First-principles data

MgGeN2 [R3m], neutral N interstitial, 28-atom cell | HSE06 | calculated energy of the lowest unoccupied state relative to the highest occupied state: 1.464 eV | total spin moment ms of the cell: 1 Bohr magnetons | largest local magnetic moment (spin contribution): 0.331 Bohr magnetons
TiAl2 [Cmmm], (010) surface, 6.0 Å film | PBEsol | vacuum work function: 4.29 eV